Relaxed structures from a DFT study of interstitial N in AlN (P63mc)

They can include metastable forms and reference structures, such as a clean host or a free molecule. Learned potentials proposed many of the starting structures, and made any amorphous part.

A periodic cell (Al80N81, charge -3), relaxed in HSE06:
161
Lattice="-12.4285 0 0 6.2142 -5.3817 9.9579 -1.5536 13.4542 0" pbc="T T T"
Al -9.326 1.836 0.047
Al -6.235 1.819 0.033
Al -3.101 1.81 0.017
Al -7.78 4.498 0.005
Al -4.67 4.487 0.012
Al -6.247 7.16 0.045
Al -3.107 7.166 0.005
Al -7.775 9.855 0.011
Al -12.43 12.569 0.006
Al -9.34 12.572 0.037
N -10.959 4.386 1.671
N -9.282 7.296 1.676
N -10.871 -0.883 1.907
N -7.782 -0.879 1.927
N -4.665 -0.891 1.88
N -1.558 -0.905 1.87
N -6.223 1.799 1.923
N -3.103 1.804 1.915
N -0.008 1.779 1.891
N -9.327 1.852 1.932
N -7.743 4.47 1.867
N -4.656 4.479 1.909
N -1.561 4.486 1.89
N -6.263 7.145 1.93
N -3.103 7.162 1.904
N 0.039 7.152 1.901
N -10.884 9.875 1.897
N -7.767 9.877 1.905
N -4.666 9.853 1.874
N -1.541 9.851 1.902
Al -10.755 6.206 2.209
Al 0.01 3.589 2.448
Al -4.667 11.65 2.442
Al -10.853 0.928 2.492
Al -7.799 0.934 2.51
Al -4.664 0.897 2.471
Al -1.548 0.888 2.468
Al -6.232 3.604 2.497
Al -3.101 3.6 2.5
Al -4.696 6.283 2.494
Al -1.532 6.28 2.503
Al -6.225 8.934 2.475
Al 0.012 8.945 2.508
Al -9.323 8.958 2.457
Al -3.112 8.963 2.47
Al -10.883 11.658 2.498
Al -7.768 11.663 2.472
Al -1.554 11.66 2.459
Al -9.375 3.825 2.643
Al -7.998 6.207 2.641
N -9.725 5.607 3.526
N 0.068 3.628 4.343
N -9.325 -1.835 4.399
N -6.209 -1.835 4.379
N -3.1 -1.786 4.357
N -0.008 -1.784 4.363
N -7.74 0.837 4.402
N -4.647 0.889 4.379
N -1.53 0.917 4.37
N 1.564 0.865 4.394
N -6.175 3.57 4.395
N -3.068 3.605 4.398
N -4.619 6.282 4.391
N -1.573 6.308 4.398
N -9.336 8.889 4.354
N -6.19 8.974 4.382
N -3.111 8.978 4.383
N -0.042 8.991 4.405
N -9.225 3.421 4.528
N -7.59 6.279 4.528
Al -4.662 -0.913 4.946
Al -1.549 -0.878 4.94
Al -3.089 1.804 4.948
Al 1.692 4.622 4.916
Al -9.381 6.98 4.916
Al -7.785 9.796 4.948
Al -7.761 -0.942 4.962
Al 1.551 -0.917 4.973
Al -9.295 1.705 5.033
Al -6.212 1.784 4.964
Al 0.045 1.837 4.952
Al -7.745 4.471 5.013
Al -4.644 4.495 4.969
Al -1.479 4.516 4.971
Al -6.139 7.195 5.026
Al -3.112 7.183 4.987
Al 1.558 9.797 4.983
Al -4.66 9.878 4.958
Al -1.575 9.895 4.978
Al -0.145 7.266 5.181
N 1.343 6.392 5.322
N -6.211 -3.603 6.849
N -4.661 -0.906 6.848
N -1.556 -0.885 6.831
N -3.1 1.802 6.849
N 0.007 1.79 6.85
N -3.106 -3.584 6.857
N 3.099 -3.599 6.891
N -0.035 -3.539 6.882
N -7.771 -0.917 6.859
N 1.548 -0.904 6.878
N 3.124 1.726 6.932
N -6.21 1.782 6.866
N -7.737 4.464 6.926
N -4.656 4.492 6.869
N -1.528 4.505 6.872
N -6.17 7.195 6.929
N -3.143 7.184 6.892
N 1.585 4.386 6.953
N -9.234 7.192 6.956
N -0.205 7.305 7.1
Al 1.502 6.302 7.21
Al -6.225 -1.822 7.412
Al -3.092 -1.796 7.425
Al -4.655 0.894 7.422
Al -1.537 0.901 7.421
Al -3.089 3.611 7.416
Al -0.018 -1.767 7.469
Al 3.105 -1.802 7.462
Al -7.751 0.868 7.475
Al 1.546 0.893 7.483
Al -6.198 3.577 7.469
Al 0.029 3.582 7.472
Al 3.123 3.555 7.469
Al -7.744 6.278 7.469
Al -4.663 6.279 7.493
Al -1.622 6.283 7.546
Al 3.116 8.942 7.467
Al -6.21 8.979 7.475
Al -3.116 8.977 7.481
Al -0.044 9.043 7.545
N -6.251 -1.82 9.287
N -3.086 -1.797 9.298
N -4.656 0.892 9.309
N -1.54 0.885 9.296
N -3.108 3.63 9.291
N 1.532 6.28 9.323
N -4.654 -4.465 9.377
N -1.564 -4.473 9.386
N 4.653 -4.471 9.379
N 1.542 -4.429 9.433
N -0.006 -1.782 9.362
N 3.101 -1.783 9.366
N 1.54 0.895 9.385
N 4.676 0.886 9.374
N -6.195 3.573 9.371
N -0.022 3.566 9.382
N 3.129 3.568 9.389
N -7.746 6.268 9.393
N -4.663 6.282 9.39
N -1.598 6.269 9.432
Al -4.674 -0.943 9.823
Al -3.075 1.827 9.825
Al 4.667 -0.904 9.95
Al -6.199 1.783 9.948
Al 1.55 4.493 9.895
Al -0.001 7.178 9.899
Al 3.085 7.157 9.889
Al -6.219 -3.587 9.952
Al -4.652 4.482 9.956
Al 4.672 4.474 9.955

A periodic cell (Al80N81, charge -1), relaxed in HSE06:
161
Lattice="-12.4285 0 0 6.2142 -5.3817 9.9579 -1.5536 13.4542 0" pbc="T T T"
Al -12.429 1.79 0
Al -9.322 1.794 0.001
Al -6.227 1.806 0.023
Al -3.102 1.806 0.015
Al -7.773 4.491 0.004
Al -4.66 4.487 0.004
Al -3.102 7.172 0
Al -10.873 9.86 0.002
Al -7.772 9.856 0.012
Al -1.548 9.86 0.003
Al -12.431 12.556 0.008
Al -9.335 12.557 0.025
N -10.863 4.427 1.804
N -9.271 7.192 1.805
N -10.872 -0.9 1.906
N -7.777 -0.902 1.918
N -4.663 -0.896 1.879
N -1.561 -0.896 1.874
N -9.317 1.784 1.897
N -6.223 1.797 1.916
N -3.103 1.804 1.911
N 0.005 1.791 1.9
N -7.772 4.487 1.905
N -4.657 4.483 1.904
N -1.543 4.49 1.901
N -6.206 7.171 1.893
N -3.103 7.174 1.897
N 0.016 7.167 1.898
N -10.878 9.854 1.903
N -7.77 9.857 1.908
N -4.663 9.87 1.875
N -1.553 9.862 1.9
Al -10.818 6.242 2.308
Al -10.87 0.895 2.491
Al -7.771 0.891 2.501
Al -4.66 0.895 2.475
Al -1.551 0.895 2.475
Al -9.324 3.58 2.51
Al -6.217 3.593 2.499
Al -3.097 3.596 2.499
Al 0.021 3.594 2.478
Al -7.767 6.286 2.51
Al -4.659 6.28 2.487
Al -1.547 6.286 2.497
Al -9.322 8.945 2.483
Al -6.209 8.965 2.477
Al -3.115 8.973 2.476
Al -0.006 8.962 2.5
Al -10.88 11.646 2.501
Al -7.765 11.655 2.476
Al -4.666 11.662 2.463
Al -1.563 11.664 2.47
N -10.393 5.987 4.044
N -9.328 -1.816 4.4
N -6.212 -1.81 4.381
N -3.111 -1.786 4.373
N -0.018 -1.764 4.373
N -7.752 0.863 4.396
N -4.654 0.895 4.382
N -1.549 0.912 4.378
N 1.559 0.887 4.392
N -9.276 3.502 4.406
N -6.199 3.579 4.394
N -3.09 3.602 4.397
N 0.018 3.607 4.377
N -7.691 6.28 4.406
N -4.664 6.277 4.383
N -1.622 6.306 4.388
N -9.338 8.942 4.382
N -6.213 8.97 4.382
N -3.127 8.983 4.387
N -0.065 9.027 4.392
Al -7.767 -0.924 4.973
Al -4.665 -0.899 4.965
Al -1.564 -0.877 4.961
Al 1.549 -0.903 4.977
Al -9.301 1.754 4.995
Al -6.211 1.786 4.972
Al -3.102 1.804 4.965
Al 0.011 1.808 4.967
Al -7.763 4.48 4.976
Al -4.655 4.488 4.976
Al -1.526 4.516 4.984
Al 1.594 4.466 5.004
Al -9.302 7.146 5.009
Al -6.195 7.178 4.992
Al -3.157 7.187 4.984
Al -7.78 9.845 4.965
Al 1.535 9.83 4.992
Al -4.676 9.878 4.971
Al -1.598 9.921 4.98
Al -0.256 7.328 5.145
N 1.259 6.457 5.22
N -6.213 -3.589 6.867
N -3.115 -3.586 6.871
N -0.029 -3.551 6.885
N 3.097 -3.597 6.894
N -7.767 -0.911 6.873
N -4.661 -0.899 6.869
N -1.56 -0.888 6.858
N 1.55 -0.901 6.88
N -6.209 1.785 6.875
N -3.104 1.798 6.869
N 0.002 1.788 6.866
N 3.125 1.761 6.893
N 1.585 4.394 6.919
N -7.754 4.474 6.885
N -4.657 4.487 6.877
N -1.543 4.499 6.885
N -9.234 7.194 6.926
N -6.197 7.177 6.892
N -3.14 7.181 6.887
N -0.157 7.271 7.04
Al 1.519 6.297 7.219
Al -6.216 -1.805 7.449
Al -3.102 -1.795 7.448
Al -1.547 0.899 7.446
Al -0.014 -1.772 7.475
Al 3.107 -1.798 7.467
Al -7.756 0.879 7.468
Al -4.655 0.895 7.454
Al 1.556 0.896 7.467
Al -6.207 3.582 7.463
Al -3.099 3.596 7.45
Al 0.012 3.582 7.474
Al 3.13 3.562 7.483
Al -7.745 6.269 7.487
Al -4.669 6.276 7.482
Al -1.611 6.279 7.534
Al -6.219 8.968 7.466
Al -3.117 8.974 7.474
Al -0.034 9.027 7.535
Al 3.113 8.963 7.478
N -6.222 -1.805 9.342
N -3.09 -1.804 9.338
N -1.538 0.889 9.337
N -3.108 3.597 9.343
N 1.542 6.282 9.293
N -4.661 -4.485 9.369
N -1.555 -4.487 9.376
N 4.658 -4.474 9.378
N 1.546 -4.446 9.419
N -0.005 -1.784 9.376
N 3.109 -1.786 9.37
N -4.653 0.89 9.356
N 1.557 0.896 9.368
N 4.67 0.891 9.368
N -6.207 3.581 9.365
N -0.009 3.581 9.373
N 3.123 3.577 9.381
N -7.756 6.268 9.386
N -4.666 6.274 9.382
N -1.586 6.266 9.417
Al -4.654 -0.928 9.9
Al -6.21 1.791 9.947
Al -3.08 1.802 9.901
Al 1.555 4.506 9.907
Al 0.006 7.172 9.908
Al 3.084 7.161 9.907
Al 4.668 -0.899 9.957
Al 0.003 1.792 9.956

A periodic cell (Al80N81, charge +3), relaxed in HSE06:
161
Lattice="-12.4285 0 0 6.2142 -5.3817 9.9579 -1.5536 13.4542 0" pbc="T T T"
Al -6.214 1.798 0.005
Al -3.109 1.8 0.005
Al -7.76 4.493 0.006
Al -4.663 4.486 0.02
Al -12.428 7.175 0
Al -9.318 7.163 0
Al -6.213 7.177 0.016
Al -3.116 7.164 0.003
Al -4.667 9.868 0.001
N -12.429 11.97 1.435
N -7.752 -0.895 1.887
N -4.661 -0.869 1.881
N -1.571 -0.893 1.887
N -10.876 -0.502 1.937
N -9.303 1.83 1.893
N -6.221 1.79 1.904
N -3.102 1.795 1.904
N -0.021 1.83 1.893
N -10.879 4.477 1.904
N -7.745 4.501 1.91
N -4.664 4.481 1.92
N -1.572 4.499 1.895
N -9.311 7.139 1.907
N -3.124 7.145 1.907
N -6.21 7.184 1.926
N -0.001 7.177 1.901
N -10.852 9.823 1.889
N -1.578 9.823 1.891
N -7.77 9.874 1.916
N -4.66 9.878 1.917
Al -7.759 0.91 2.507
Al -4.66 0.919 2.492
Al -1.565 0.912 2.507
Al -6.209 3.581 2.493
Al -3.109 3.59 2.492
Al -9.289 3.651 2.485
Al -0.039 3.65 2.49
Al -10.882 6.272 2.489
Al -7.747 6.278 2.51
Al -4.674 6.263 2.512
Al -1.557 6.279 2.488
Al -9.281 8.895 2.48
Al -3.152 8.897 2.482
Al -0.001 8.944 2.506
Al -6.213 8.966 2.51
Al -7.708 11.676 2.476
Al -4.722 11.678 2.478
Al -10.877 1.339 2.655
Al -10.445 11.403 2.67
Al -1.986 11.404 2.67
N -9.32 -1.794 4.409
N -6.225 -1.778 4.373
N -3.097 -1.777 4.374
N -0.005 -1.794 4.409
N -7.775 0.9 4.398
N -4.66 0.899 4.389
N -1.548 0.9 4.397
N 1.551 0.918 4.428
N -9.329 3.582 4.381
N -6.216 3.581 4.389
N -3.1 3.585 4.389
N -0.001 3.585 4.387
N -7.762 6.286 4.434
N -4.668 6.285 4.436
N -1.55 6.278 4.384
N 1.548 6.276 4.384
N -9.335 8.983 4.374
N -6.215 8.972 4.43
N -3.096 8.984 4.376
N -0.001 8.973 4.397
Al -7.747 -0.866 5.028
Al -4.661 -0.884 4.985
Al -1.576 -0.865 5.029
Al 1.551 -0.886 5.007
Al -9.296 1.81 5.03
Al -6.208 1.794 4.987
Al -3.111 1.798 4.986
Al -0.031 1.815 5.032
Al -7.767 4.466 4.967
Al -4.658 4.462 4.964
Al -1.557 4.487 4.984
Al 1.55 4.487 4.984
Al -9.343 7.181 4.963
Al -6.214 7.181 5.011
Al -3.089 7.181 4.964
Al -0.002 7.166 4.982
Al -1.543 9.837 5.029
Al 1.541 9.838 5.029
Al -7.784 9.884 4.964
Al -4.646 9.885 4.966
N -6.243 -3.558 6.856
N -3.08 -3.557 6.858
N 0.004 -3.581 6.899
N 3.102 -3.58 6.899
N -7.777 -0.887 6.899
N -4.661 -0.899 6.879
N -1.545 -0.888 6.9
N 1.551 -0.895 6.88
N -6.216 1.786 6.884
N -3.102 1.782 6.883
N -0.002 1.799 6.905
N 3.102 1.788 6.904
N -7.78 4.448 6.862
N -4.652 4.448 6.861
N -1.552 4.485 6.884
N 1.552 4.485 6.883
N -9.355 7.194 6.856
N -3.074 7.193 6.857
N -0.001 7.184 6.88
N -6.215 7.181 7.035
Al -7.875 6.22 7.371
Al -4.555 6.218 7.37
Al -6.215 9.1 7.386
Al -6.222 -1.77 7.478
Al -3.1 -1.769 7.481
Al 0.003 -1.789 7.494
Al 3.101 -1.787 7.492
Al -7.767 0.905 7.492
Al -4.66 0.898 7.474
Al -1.552 0.904 7.495
Al 1.547 0.896 7.493
Al -6.214 3.574 7.462
Al -3.091 3.566 7.469
Al 0 3.593 7.486
Al 3.088 3.574 7.481
Al -1.536 6.277 7.466
Al 1.534 6.278 7.466
Al -3.101 8.978 7.473
Al -0.001 8.97 7.488
Al 3.099 8.98 7.473
Al -6.215 7.177 9.105
N -4.662 -4.452 9.309
N -7.804 6.262 9.296
N -4.627 6.262 9.295
N -1.561 -4.485 9.373
N 1.553 -4.479 9.376
N 4.665 -4.483 9.372
N -6.217 -1.788 9.371
N -3.105 -1.786 9.377
N 0.001 -1.793 9.384
N 3.103 -1.79 9.381
N -4.662 0.9 9.374
N -1.548 0.9 9.385
N 1.547 0.893 9.384
N 4.659 0.904 9.381
N -6.216 3.597 9.369
N -3.101 3.581 9.375
N 0 3.59 9.386
N 3.098 3.584 9.381
N -1.553 6.278 9.369
N 1.551 6.28 9.369
Al -6.219 -3.576 9.938
Al -3.104 -3.576 9.938
Al -4.652 4.472 9.922
Al 4.651 4.473 9.926
Al -3.1 7.179 9.928
Al -0.001 7.186 9.939
Al 3.098 7.18 9.928
Al -4.663 -0.891 9.956
Al 4.654 -0.89 9.956
Al -1.55 4.483 9.956

A periodic cell (Al80N81, charge +2, net moment 1 μB), relaxed in HSE06:
161
Lattice="-12.4285 0 0 6.2142 -5.3817 9.9579 -1.5536 13.4542 0" pbc="T T T"
Al -7.76 4.492 0.001
Al -4.661 4.482 0.008
Al -9.319 7.169 0
Al -6.214 7.172 0.007
N -12.806 12.133 1.622
N -7.68 -0.882 1.877
N -4.659 -0.879 1.881
N -1.628 -0.897 1.879
N -6.2 1.801 1.894
N -3.095 1.795 1.896
N 0.007 1.795 1.898
N -9.275 1.852 1.888
N -10.875 4.481 1.898
N -7.745 4.507 1.905
N -4.659 4.478 1.909
N -1.558 4.486 1.892
N -3.127 7.134 1.902
N -9.316 7.16 1.905
N -6.211 7.176 1.914
N 0 7.179 1.897
N -1.611 9.784 1.887
N -10.866 9.868 1.894
N -7.766 9.866 1.909
N -4.673 9.863 1.911
N -10.44 -0.616 2.091
Al -7.735 0.916 2.491
Al -4.651 0.909 2.485
Al -1.56 0.898 2.496
Al -9.29 3.647 2.483
Al -6.205 3.587 2.487
Al -3.104 3.587 2.486
Al -0.019 3.62 2.484
Al -10.881 6.277 2.484
Al -7.755 6.286 2.504
Al -4.675 6.259 2.506
Al -1.555 6.274 2.481
Al -9.305 8.935 2.48
Al -3.158 8.894 2.486
Al -6.22 8.957 2.505
Al -0.009 8.962 2.491
Al -7.708 11.663 2.484
Al -4.725 11.66 2.485
Al -10.835 1.225 2.614
Al -10.558 11.541 2.581
Al -1.914 11.453 2.57
N -9.308 -1.79 4.398
N -6.213 -1.787 4.382
N -3.106 -1.79 4.381
N -0.01 -1.798 4.37
N -7.767 0.899 4.388
N -4.657 0.896 4.385
N -1.548 0.895 4.389
N 1.556 0.92 4.428
N -9.324 3.585 4.38
N -6.214 3.581 4.385
N -3.101 3.583 4.384
N 0 3.584 4.382
N -7.762 6.284 4.426
N -4.67 6.278 4.426
N -1.551 6.275 4.379
N 1.548 6.275 4.38
N -9.33 8.977 4.376
N -6.217 8.962 4.424
N -3.108 8.969 4.381
N -0.002 8.975 4.385
Al -7.745 -0.876 5.01
Al -4.659 -0.89 4.985
Al -1.569 -0.881 5.002
Al 1.55 -0.893 4.988
Al -9.295 1.808 5.015
Al -6.205 1.792 4.981
Al -3.107 1.794 4.979
Al -0.022 1.809 5.012
Al -7.765 4.468 4.965
Al -4.657 4.463 4.966
Al -1.555 4.484 4.976
Al 1.55 4.484 4.975
Al -9.34 7.18 4.96
Al -6.214 7.174 5.014
Al -3.094 7.173 4.966
Al -0.002 7.171 4.97
Al -1.552 9.846 4.997
Al -7.781 9.876 4.967
Al -4.653 9.874 4.969
Al 1.547 9.85 4.997
N -6.233 -3.57 6.862
N -3.087 -3.569 6.863
N 0.003 -3.583 6.88
N 3.105 -3.583 6.881
N -7.77 -0.892 6.89
N -4.659 -0.899 6.881
N -1.545 -0.893 6.883
N 1.551 -0.901 6.868
N -6.213 1.786 6.88
N -3.103 1.784 6.878
N -0.002 1.794 6.893
N 3.107 1.785 6.894
N -7.777 4.45 6.86
N -4.653 4.454 6.863
N -1.553 4.481 6.876
N 1.551 4.481 6.874
N -9.351 7.187 6.854
N -3.081 7.184 6.859
N -0.001 7.181 6.868
N -6.215 7.172 7.023
Al -7.858 6.226 7.383
Al -4.573 6.227 7.4
Al -6.213 9.064 7.407
Al -6.218 -1.781 7.474
Al -3.099 -1.777 7.471
Al 0.002 -1.793 7.479
Al 3.104 -1.791 7.476
Al -7.765 0.9 7.483
Al -4.658 0.896 7.471
Al -1.552 0.899 7.481
Al 1.548 0.892 7.476
Al -6.214 3.575 7.462
Al -3.095 3.569 7.468
Al -0.002 3.588 7.476
Al 3.09 3.573 7.472
Al -1.537 6.273 7.458
Al 1.535 6.274 7.457
Al -3.099 8.974 7.463
Al 0.001 8.969 7.47
Al 3.1 8.975 7.464
N -4.654 -4.462 9.327
N -7.821 6.247 9.296
N -4.624 6.264 9.316
Al -6.222 7.158 9.251
N -1.551 -4.484 9.363
N 1.557 -4.483 9.364
N 4.667 -4.488 9.365
N -6.212 -1.798 9.371
N -3.102 -1.787 9.367
N 0.002 -1.793 9.372
N 3.106 -1.793 9.369
N -4.661 0.898 9.371
N -1.552 0.898 9.375
N 1.546 0.888 9.371
N 4.661 0.898 9.376
N -6.217 3.594 9.367
N -3.107 3.584 9.373
N -0.004 3.583 9.374
N 3.091 3.574 9.369
N -1.547 6.272 9.356
N 1.544 6.27 9.356
Al -6.213 -3.589 9.946
Al -3.093 -3.575 9.941
Al -4.66 4.481 9.94
Al 4.643 4.458 9.935
Al -3.084 7.18 9.93
Al -0.001 7.179 9.94
Al 3.082 7.175 9.93
Al 0.008 -3.584 9.954
Al 3.108 -3.585 9.955
Al -4.66 -0.894 9.953
Al 4.659 -0.897 9.953
Al -6.214 1.792 9.956
Al 3.097 1.777 9.957
Al -1.551 4.481 9.954
Al 1.543 4.479 9.955

A periodic cell (Al80N81, charge +1, net moment 2 μB), relaxed in HSE06:
161
Lattice="-12.4285 0 0 6.2142 -5.3817 9.9579 -1.5536 13.4542 0" pbc="T T T"
Al -4.663 4.482 0.001
Al -6.211 7.18 0.002
Al -4.662 9.868 -0.001
N -10.875 -0.404 1.491
N -7.781 -0.912 1.909
N -4.661 -0.891 1.893
N -1.542 -0.91 1.909
N -6.219 1.784 1.898
N -3.104 1.788 1.899
N -9.286 1.867 1.881
N -0.036 1.868 1.881
N -10.876 4.493 1.897
N -7.745 4.501 1.895
N -4.665 4.473 1.901
N -1.574 4.503 1.892
N -9.307 7.145 1.897
N -3.127 7.147 1.897
N -6.208 7.18 1.906
N -0.003 7.164 1.9
N -10.84 9.785 1.896
N -1.591 9.786 1.896
N -7.765 9.864 1.906
N -4.663 9.867 1.906
N -12.429 12.037 2.243
Al -7.773 0.901 2.491
Al -4.661 0.902 2.486
Al -1.55 0.904 2.491
Al -10.876 1.193 2.515
Al -9.296 3.647 2.485
Al -6.213 3.578 2.485
Al -3.109 3.585 2.485
Al -0.027 3.647 2.487
Al -10.875 6.28 2.488
Al -7.75 6.278 2.494
Al -4.671 6.26 2.494
Al -1.564 6.281 2.488
Al -9.289 8.912 2.487
Al -3.143 8.912 2.488
Al -0.002 8.941 2.497
Al -6.212 8.967 2.495
Al -7.746 11.663 2.484
Al -4.683 11.665 2.485
Al -10.668 11.47 2.621
Al -1.763 11.471 2.62
N -6.214 -1.786 4.379
N -3.109 -1.786 4.38
N -7.773 0.894 4.388
N -4.661 0.899 4.386
N -1.55 0.895 4.388
N 1.552 0.891 4.356
N -9.324 3.589 4.384
N -6.217 3.581 4.384
N -3.105 3.586 4.385
N 0 3.59 4.386
N -7.763 6.276 4.401
N -4.667 6.273 4.4
N -1.555 6.277 4.388
N 1.552 6.278 4.388
N -9.322 8.958 4.384
N -6.215 8.97 4.402
N -3.109 8.958 4.385
N -0.001 8.967 4.399
N -9.283 -1.827 4.46
N -0.041 -1.827 4.46
Al -7.747 -0.887 5.012
Al -4.661 -0.892 4.976
Al -1.576 -0.886 5.012
Al 1.552 -0.916 4.968
Al -9.314 1.796 4.985
Al -6.214 1.793 4.977
Al -3.108 1.795 4.976
Al -0.009 1.798 4.986
Al -7.765 4.476 4.974
Al -4.662 4.472 4.97
Al -1.557 4.484 4.981
Al 1.552 4.487 4.98
Al -9.324 7.168 4.976
Al -6.214 7.175 4.987
Al -3.107 7.166 4.976
Al -0.002 7.166 4.984
Al -1.56 9.827 5.025
Al 1.558 9.827 5.025
Al -7.779 9.875 4.961
Al -4.651 9.875 4.962
N -6.239 -3.564 6.849
N -3.083 -3.564 6.85
N 0.001 -3.6 6.906
N 3.104 -3.599 6.906
N -7.768 -0.885 6.895
N -4.661 -0.892 6.873
N -1.554 -0.885 6.894
N 1.552 -0.897 6.866
N -6.216 1.794 6.876
N -3.105 1.793 6.875
N 0.004 1.796 6.875
N 3.1 1.792 6.875
N -7.771 4.473 6.871
N -4.66 4.473 6.869
N -1.553 4.485 6.88
N 1.553 4.487 6.879
N -9.33 7.178 6.873
N -6.215 7.187 6.917
N -3.1 7.177 6.873
N -0.001 7.172 6.885
Al -7.796 6.261 7.43
Al -4.635 6.26 7.43
Al -6.215 9.039 7.379
Al -6.217 -1.777 7.467
Al -3.106 -1.777 7.467
Al 0 -1.794 7.468
Al 3.105 -1.793 7.468
Al -7.77 0.907 7.474
Al -4.661 0.902 7.465
Al -1.551 0.907 7.474
Al 1.551 0.893 7.47
Al -6.215 3.584 7.466
Al -3.104 3.583 7.466
Al 0.001 3.59 7.469
Al 3.1 3.584 7.467
Al -1.552 6.276 7.472
Al 1.551 6.278 7.472
Al -3.113 8.968 7.472
Al -0.001 8.96 7.489
Al 3.111 8.969 7.472
N -4.662 -4.375 9.248
N -7.773 6.275 9.338
N -4.658 6.275 9.337
N -1.565 -4.486 9.374
N 1.553 -4.486 9.38
N 4.67 -4.485 9.375
N -6.221 -1.764 9.361
N -3.102 -1.764 9.362
N 0 -1.795 9.367
N 3.104 -1.793 9.367
N -4.661 0.909 9.365
N -1.547 0.909 9.368
N 1.549 0.894 9.367
N 4.655 0.911 9.369
N -6.216 3.593 9.369
N -3.105 3.59 9.366
N 0.001 3.592 9.37
N 3.102 3.589 9.366
N -1.56 6.281 9.376
N 1.559 6.283 9.375
Al -6.215 7.257 9.577
Al -6.219 -3.552 9.928
Al -3.104 -3.552 9.928
Al 4.651 -0.882 9.95
Al -4.66 4.479 9.949
Al 4.657 4.479 9.949
Al -0.003 -3.588 9.956
Al 3.108 -3.586 9.957
Al -4.662 -0.881 9.951
Al -1.544 -0.882 9.951
Al -6.216 1.796 9.957
Al -3.104 1.793 9.952
Al 3.099 1.792 9.954
Al -1.553 4.484 9.956
Al -3.118 7.174 9.955
Al -0.001 7.177 9.953
Al 3.116 7.176 9.956

A periodic cell (Al80N81, net moment 1 μB), relaxed in HSE06:
161
Lattice="-12.4285 0 0 6.2142 -5.3817 9.9579 -1.5536 13.4542 0" pbc="T T T"
Al -12.43 7.178 0.002
Al -7.768 9.865 0.001
Al -4.659 9.868 0.001
Al -9.339 12.55 0.01
Al -6.214 12.555 0.002
Al -3.089 12.552 0.01
N -10.874 -0.395 1.506
N -7.788 -0.917 1.917
N -4.66 -0.896 1.898
N -1.532 -0.914 1.917
N -6.218 1.783 1.895
N -3.103 1.787 1.897
N -9.278 1.876 1.894
N -0.042 1.877 1.894
N -10.875 4.5 1.902
N -7.743 4.503 1.889
N -4.663 4.472 1.89
N -1.574 4.507 1.888
N -9.307 7.152 1.896
N -6.205 7.179 1.896
N -3.126 7.153 1.889
N -0.002 7.173 1.903
N -10.841 9.798 1.891
N -1.588 9.799 1.891
N -7.764 9.863 1.906
N -4.662 9.867 1.905
Al -7.778 0.899 2.492
Al -4.66 0.899 2.483
Al -1.543 0.901 2.492
Al -10.875 1.14 2.508
Al -9.296 3.644 2.488
Al -6.213 3.578 2.478
Al -3.107 3.585 2.48
Al -0.026 3.645 2.491
Al -10.875 6.287 2.49
Al -7.749 6.279 2.486
Al -4.668 6.26 2.484
Al -1.564 6.286 2.483
Al -9.296 8.925 2.489
Al -3.134 8.924 2.486
Al -6.211 8.968 2.491
Al -0.001 8.964 2.498
Al -7.756 11.662 2.49
Al -4.671 11.664 2.49
N 1.554 -1.24 2.572
Al -10.735 11.498 2.63
Al -1.694 11.498 2.629
N -6.203 -1.789 4.385
N -3.118 -1.789 4.385
N -7.771 0.892 4.393
N -4.66 0.898 4.386
N -1.55 0.894 4.393
N 1.553 0.962 4.379
N -9.316 3.605 4.388
N -6.214 3.58 4.379
N -3.105 3.586 4.382
N -0.007 3.607 4.391
N -7.759 6.275 4.391
N -4.666 6.267 4.39
N -1.557 6.28 4.386
N 1.553 6.281 4.39
N -9.314 8.946 4.386
N -3.115 8.945 4.384
N -6.213 8.968 4.395
N 0 8.965 4.403
N -9.23 -1.864 4.497
N -0.092 -1.864 4.496
Al 1.553 -0.913 4.784
Al -7.739 -0.894 5.019
Al -4.66 -0.894 4.979
Al -1.582 -0.893 5.018
Al -9.314 1.809 4.987
Al -6.214 1.791 4.975
Al -3.106 1.794 4.975
Al -0.008 1.811 4.988
Al -7.759 4.481 4.973
Al -4.662 4.471 4.967
Al -1.56 4.49 4.982
Al 1.553 4.489 4.98
Al -9.317 7.163 4.977
Al -6.211 7.174 4.978
Al -3.112 7.163 4.976
Al -0.002 7.167 4.983
Al -1.569 9.818 5.033
Al 1.568 9.818 5.034
Al -7.776 9.871 4.963
Al -4.651 9.872 4.963
N 1.553 -0.897 6.802
N -6.234 -3.571 6.853
N -3.086 -3.571 6.853
N 0 -3.616 6.916
N 3.108 -3.615 6.917
N -7.757 -0.884 6.903
N -4.66 -0.894 6.878
N -1.563 -0.884 6.903
N -6.212 1.794 6.876
N -3.107 1.795 6.875
N -0.003 1.802 6.88
N 3.11 1.797 6.879
N -7.765 4.474 6.869
N -4.66 4.473 6.865
N -1.556 4.486 6.882
N 1.555 4.487 6.88
N -9.324 7.173 6.874
N -6.213 7.181 6.892
N -3.104 7.172 6.873
N -0.001 7.165 6.887
Al 0.014 -1.789 7.429
Al 3.093 -1.788 7.429
Al 1.552 0.876 7.434
Al -7.783 6.263 7.437
Al -4.644 6.262 7.436
Al -6.214 9.019 7.396
Al -6.214 -1.785 7.473
Al -3.107 -1.785 7.473
Al -7.767 0.905 7.474
Al -4.66 0.899 7.467
Al -1.553 0.906 7.473
Al -6.213 3.584 7.465
Al -3.105 3.584 7.466
Al 0.001 3.591 7.47
Al 3.104 3.585 7.466
Al -1.555 6.276 7.476
Al 1.555 6.277 7.474
Al -3.116 8.963 7.48
Al 0 8.954 7.494
Al 3.116 8.963 7.48
N -4.661 -4.396 9.258
N 0.003 -1.797 9.348
N 3.104 -1.795 9.349
N 1.551 0.889 9.348
N -7.774 6.265 9.334
N -4.654 6.264 9.333
N -1.568 -4.492 9.38
N 1.554 -4.491 9.384
N 4.675 -4.491 9.381
N -6.217 -1.774 9.367
N -3.104 -1.773 9.367
N -4.661 0.906 9.367
N -1.549 0.907 9.368
N 4.659 0.909 9.369
N -6.214 3.589 9.367
N -3.104 3.587 9.364
N 0.002 3.593 9.37
N 3.102 3.587 9.364
N -1.56 6.28 9.379
N 1.561 6.282 9.378
Al -6.214 7.233 9.68
Al -6.21 -3.565 9.947
Al -3.111 -3.565 9.946
Al -0.005 -3.588 9.95
Al -1.541 -0.89 9.942
Al 1.553 -0.903 9.942
Al 4.65 -0.889 9.942
Al 0.007 1.795 9.948
Al 3.098 1.789 9.945
Al 3.112 -3.586 9.95
Al -4.661 -0.886 9.956
Al -3.103 1.792 9.954
Al -4.659 4.478 9.953
Al 4.658 4.478 9.952
